{"formula": "Ga3Al2P3As2", "sg": "R3m", "xc": "PBEsol", "V/N [Å³ per atom]": 21.2}
{"formula": "GdY4Zn5", "sg": "P4/mmm", "xc": "PBE+U", "largest single-site spin moment (m_max) [μB]": 7.060}